Formula	Symmetry	Functional	Transverse acoustic velocity vT in polycrystalline form [km/s]	θD from elastic constants [K]
SrPb2SnO	P4/mmm	DFT-PBEsol	1.917	217.3
Cu4Al3GaTe8	C2	SevenNet-0 (machine-learned potential)	1.814	199.9
Rh4As4TeSe3	R3	DFT-r2SCAN	3.298	413.0
Cs6K4CuAgSb4	P2/m	SevenNet-0 (machine-learned potential)	1.306	124.1
ZnCdHg2Te4	Cm	Stillinger-Weber (force field)	1.567	164.3
ZrPd3Hg4	I4/mmm	DFT-PBEsol	1.342	171.9
KV2Br2Cl4	C2	SevenNet-0 (machine-learned potential)	1.333	145.0
Nb2MoW5	Immm	MACE-MPA-0 (machine-learned potential)	2.837	372.5
MgAs2P2	P21/c	PET-OMat-S (machine-learned potential)	2.653	313.9
CuAgAl2S2Te2	P1	PET-OMat-S (machine-learned potential)	2.186	251.3
Ga4Al2N3As2P	R3	SevenNet-l3i5 (machine-learned potential)	2.290	302.3
Cd3Zn3Te2S2Se2	Cm	PET-OMat-S (machine-learned potential)	1.946	215.3
Cu2InSb	Pmc21	DFT-PBEsol	1.841	236.1
Y3NiLiCuAl3	P-62c	PET-OMat-S (machine-learned potential)	2.591	320.9
Co3Rh2NiAl6	Immm	PET-OMat-S (machine-learned potential)	3.262	469.9
GdPd2GaSi2	Cmmm	PET-OMat-S (machine-learned potential)	2.530	326.5
Y2Ni2AlGa3	Cm	DFT-r2SCAN	3.007	384.7
Sn6Si3Ge	R3m	PET-OMAD-S (machine-learned potential)	2.144	233.1
La2Cu2AsP	C2/m	PET-OMat-S (machine-learned potential)	3.002	359.5
W2CoNi	C2/m	DFT-PBEsol	2.164	307.7
SrPdP	Amm2	DFT-PBEsol	2.507	300.6
BaSr2TeS2	Cc	DFT-r2SCAN	2.457	253.2
Ru4CoNi3Al8	I4/mmm	PET-OMat-S (machine-learned potential)	4.009	566.7
IrCo4Pt	P-3m1	DFT-r2SCAN	2.886	413.7